Within a mean-field microkinetic model on r2SCAN+rVV10//rev-vdW-DF2 (worse than guessing on published processes), thermal ALD of HfSi on Si-terminated HfSi(210) (axes b < c < a) from HfCp2Cl2, then Si2H6 (doses: 10 Pa for 2 s then 100 Pa for 10 s, with 5 s purges) (remark: this model missed its lab check; the model has no sink for the precursor's carbon, so any that stays limits growth; no growth of HfSi, with solid SiC favoured; that may be false, as this functional puts deposition too far uphill) is found to have a net Hf growth per cycle (100 °C) of 0.00 atoms/nm², a net Si growth per cycle (100 °C) of 0.00 atoms/nm², a net Hf growth per cycle (200 °C) of 0.00 atoms/nm², a net Si growth per cycle (200 °C) of 0.00 atoms/nm², a net Hf growth per cycle (300 °C) of 0.00 atoms/nm² and a net Si growth per cycle (300 °C) of 0.00 atoms/nm².